DFT results

Task: estimate the r2SCAN+rVV10//rev-vdW-DF2 result for the reaction Ru(Me-amd)2(CO)2* → Ru(CH3NC(CH3)NCH2)(Me-amd)(CO)2* + H* on Ru(0001) precovered with 1.9 Me-amd per nm² (1.59 nm² cell, Me-amd: N,N'-dimethylacetamidinate) (remark: the same calculation in rev-vdW-DF2 missed its lab check on clean surfaces' barriers; the clean surface was searched harder than the layer).
Answer: energy of the transition state less that on the clean surface, both relative to the gas 1.30 eV